First-principles data

## calcite-type AlBO$_3$, point defect $\mathrm{Ge_{B}}$, 1 in 8
PBEsol results
total spin moment m$_s$ of the cell: 1 Bohr magnetons
maximum local spin moment: 0.372 Bohr magnetons

## ZrS2 in P-3m1, neutral S vacancy, under -4.5% of biaxial strain in the (0001) plane, 27-atom cell
LDA results
total spin moment m$_s$ of the cell: 0.002 Bohr magnetons
maximum local spin moment: 0.000 Bohr magnetons

## MgZnCl4 in P-4m2, Se substituting for Cl (next to 2 Zn), 6.25% Se
LDA results
total spin moment m$_s$ of the cell: 1 Bohr magnetons
maximum local spin moment: 0.817 Bohr magnetons

## Al5P2As3 in Cm, neutral Al vacancy (site 2 of 5), 30-atom cell
PBEsol results
remark: doubtful: the moment doesn't fit the electron count, so bands are partly filled on this k-mesh
total spin moment m$_s$ of the cell: 0.552 Bohr magnetons
maximum local spin moment: 0.129 Bohr magnetons

## Mg$_2$ZnO$_3$ in P2/m, monoclinic, point defect $\mathrm{Au_{Zn}}$, 1 in 8
PBE+D3(BJ) results
total spin moment m$_s$ of the cell: 1 Bohr magnetons
maximum local spin moment: 0.452 Bohr magnetons

## rutile MgF2 in P42/mnm, S substituting for F, under +1.5% of biaxial strain in the (001) plane, 1 in 16
PBE+D3(BJ) results
total spin moment m$_s$ of the cell: 1 Bohr magnetons
maximum local spin moment: 0.969 Bohr magnetons

## PbZnS$_2$ in R$\bar{3}$m, rhombohedral, point defect $\mathrm{In_{Pb}}$, under -4.5% of biaxial strain in the (0001) plane (on the ordered crystal's own axes), 1 in 8
rev-vdW-DF2 results
remark: doubtful: the moment doesn't fit the electron count, so bands are partly filled on this k-mesh
total spin moment m$_s$ of the cell: 0.610 Bohr magnetons
maximum local spin moment: 0.032 Bohr magnetons

## Zn$_2$InAl$_3$O$_8$ in Cm, monoclinic, point defect $\mathrm{Au_{Zn}}$ (site 2 of 2), 1 in 4
r²SCAN+D3(BJ)-ATM results
total spin moment m$_s$ of the cell: 1 Bohr magnetons
maximum local spin moment: 0.270 Bohr magnetons

## PbWO$_4$ in C2/c, monoclinic, point defect $\mathrm{W_{Pb}}$ (q = 0), 24-atom cell
PBE results
total spin moment m$_s$ of the cell: 2 Bohr magnetons
maximum local spin moment: 1.597 Bohr magnetons

## MgZnO2 in Pmmm, Au substituting for Mg (site 1 of 2), 1 in 12
PBEsol results
total spin moment m$_s$ of the cell: 0.999 Bohr magnetons
maximum local spin moment: 0.451 Bohr magnetons

## H$_4$NF in P6$_3$mc, hexagonal, point defect $\mathrm{S_{N}}$, 1 in 6
WC results
remark: doubtful
total spin moment m$_s$ of the cell: 0.333 Bohr magnetons
maximum local spin moment: 0.013 Bohr magnetons

## ordered MgS$_{0.25}$Te$_{0.75}$ in P3m1, trigonal, point defect $\mathrm{Bi_{Te}}$ (site 2 of 3), 1 in 12
LDA results
remark: doubtful: the moment doesn't fit the electron count, so bands are partly filled on this k-mesh
total spin moment m$_s$ of the cell: 0.556 Bohr magnetons
maximum local spin moment: 0.233 Bohr magnetons